At the all-electron r2SCAN ΔSCF on r2SCAN+rVV10 geometries level, an N atom (bonded to H and 2 C) of gaseous pyrrole (isolated molecular species) shows a XPS chemical shift of N 1s vs. N bonded to 3 H in NH3(g) of 0.66 eV.
At the PBEsol ΔSCF on r2SCAN+rVV10 geometries level, an N atom (in C6H8N, which has no bond to the surface; bonded to 3 H and C; donating 3 H bonds to O) of reacted aniline (turned into C6H8N (with H from the slab, with no bond to the surface)) on GaN(0001), with OH on three in four of the top Ga atoms and H2O on the rest (coverage 0.95 per nm²) (remark: not checked against measurements; the slab has an unscreened polarization field; the surface is metastable, as it has a lower form; other products may be lower) shows a N 1s binding energy shift relative to N bonded to 2 H and C in gas-phase aniline of 0.08 eV.
According to PBEsol ΔSCF on r2SCAN+rVV10 geometries, an N atom (in C8H20N2Si; bonded to H, C and Si, and to Ir of the surface) of reacted SiH2(NHtBu)2 (split into C8H20N2Si (on Ir) and 2 × H (on Ir)) on Ir(111) (clean surface) (surface coverage 0.63 nm⁻²) (remark: not checked against measurements; other products may be lower) has a core-level N 1s binding-energy shift (relative to N bonded to H, C and Si in gaseous SiH2(NHtBu)2, after adding the adsorbate-free surface's work function) of 0.50 eV.
According to HSE06 ΔSCF on r2SCAN+rVV10 geometries, an N atom (bonded to 2 C and W, and to Hf of the surface; one of 2 alike) of intact adsorbed W(NtBu)2(NMe2)2 on hydroxyl-covered monoclinic HfO2(-111) with OH densities of 2.3 nm⁻² (terminal) and 2.3 nm⁻² (bridging) (surface coverage 0.57 nm⁻²) (remark: not checked against measurements; at best metastable, as a reacted form is lower) has a shift in N 1s binding energy relative to N bonded to 2 C and W in gaseous BTBMW of -0.28 eV.
According to r2SCAN ΔSCF on r2SCAN+rVV10 geometries, an N atom (bonded to 3 H, and to Si of the surface; donating 2 H bonds to Cl) of intact adsorbed NH3 on chlorine-passivated Si0.5Ge0.5(100)-2×1 surface (one Cl on each dimer atom) (surface coverage 0.82 nm⁻²) (remark: not checked against measurements; one random arrangement of the alloy) has a XPS chemical shift of N 1s vs. N bonded to 3 H in NH3(g) of 0.12 eV, an initial-state contribution to the N 1s core-level shift relative to N bonded to 3 H in gas-phase NH3 of 3.33 eV and a N 1s final-state shift (screening part only) vs. N bonded to 3 H in NH3(g) of -3.21 eV.
At the r2SCAN ΔSCF on HSE06 geometries level, an N atom (bonded to 4 Ga at 1.94 to 1.96 Å; 3.2 Å from the defect's centre; 4.2 Å into the GaN from the interface at the Ga face (0001) of GaN) at an N vacancy (charge 0; spin moment 1 μB; 4.2 Å into the GaN from the interface at the Ga face (0001) of GaN) in a stack of coherent epitaxial film of Al0.25Ga0.75N on the (0001) surface of GaN (remark: atoms' shifts narrowly missed their lab check; one small model of the interface; the alloy is an ordered stand-in; the mean of any spin-split line) shows a XPS binding-energy shift of N 1s from the same atom's defect-free value of -0.14 eV.
At the PBEsol ΔSCF on r2SCAN+rVV10 geometries level, an N atom (bonded to 2 H and C, and to Cu of the surface) of intact adsorbed aniline on Cu(100) (clean surface) (surface coverage 0.99 nm⁻²) (remark: not checked against measurements) shows a core-level N 1s binding-energy shift (relative to N bonded to 2 H and C in gaseous aniline, after adding the adsorbate-free surface's work function) of -0.13 eV.
At the r2SCAN ΔSCF on HSE06 geometries level, an N atom (bonded to 1 H at 1.01 Å, 1 Al at 1.90 Å and 2 Ga at 1.95 Å; bonded to the added H; 1.5 Å into the Al0.25Ga0.75N from the interface at the metal face (0001) of Al0.25Ga0.75N) at interstitial H (charge +1; 1.4 Å into the Al0.25Ga0.75N from the interface at the metal face (0001) of Al0.25Ga0.75N) in a stack of Si3N4 on polar Al0.25Ga0.75N surfaces (remark: atoms' shifts narrowly missed their lab check; one small model of the interface) shows a XPS binding-energy shift of N 1s from the same atom's defect-free value of 1.38 eV.
At the PBEsol ΔSCF on r2SCAN+rVV10 geometries level, an N atom (in H3N2; bonded to 2 H and N, and to Ta of the surface) of the adsorbed product of the step N2H4 → NHNH2* + H* (N2H4 dissociates at a bond to H) on bare Ta(110) (coverage 0.81 per nm²) (remark: not checked against measurements; the product may have lower forms) shows a vacuum-referenced N 1s binding-energy shift (work function of the adsorbate-free surface added) vs. gas-phase N2H4 (N bonded to 2 H and N) of -0.62 eV.
According to PBEsol ΔSCF on HSE06 geometries, an N atom (bonded to 3 Si at 1.74 to 1.87 Å; 2.6 Å from the defect's centre; 1.9 Å into the amorphous Si4O5N2 from the interface) at a Si dangling bond (backed by three Si, a centre of the Pb family) with added OH (charge 0; 0.7 Å into the Si from the interface) in a stack of Si4O5N2 on Si(001) (remark: atoms' shifts narrowly missed their lab check; one small model of the interface) has a XPS binding-energy shift of N 1s from the same atom's defect-free value of 0.19 eV, an initial-state N 1s binding energy shift relative to the same atom in the defect-free structure of 0.28 eV and a N 1s chemical shift due to final-state effects, relative to the same atom in the defect-free system of -0.09 eV.
At the PBEsol ΔSCF on HSE06 geometries level, an N atom (bonded to 2 Si at 1.63 to 1.65 Å with an angle of 133°; 2.9 Å from the defect's centre; 0.3 Å into the amorphous Si3N4 from the interface) at interstitial H (charge +1; 2.2 Å into the Si from the interface) in a stack of Si(001)–Si3N4 interface (remark: atoms' shifts narrowly missed their lab check; one small model of the interface) shows a XPS binding-energy shift of N 1s from the same atom's defect-free value of 0.67 eV, an initial-state N 1s binding energy shift relative to the same atom in the defect-free structure of 0.64 eV and a N 1s chemical shift due to final-state effects, relative to the same atom in the defect-free system of 0.03 eV.
At the PBEsol ΔSCF on HSE06 geometries level, an N atom (bonded to 4 Ga at 1.90 to 2.01 Å; 2.3 Å from the defect's centre; 6.0 Å into the GaN from the interface at the N face (000-1) of GaN) at interstitial H (charge -1; 4.6 Å into the GaN from the interface at the N face (000-1) of GaN) in a stack of Si3N4 on polar GaN surfaces (remark: atoms' shifts narrowly missed their lab check; one small model of the interface) shows a N 1s core-level shift (CLS) from the mean binding energy inside the GaN in the absence of the defect of -0.60 eV, an initial-state term of the N 1s XPS chemical shift, measured from the mean peak position within the GaN layer of the defect-free model of -0.57 eV and a core-hole screening term in the nitrogen 1s photoemission shift from the mean line inside the GaN before the defect is introduced of -0.03 eV.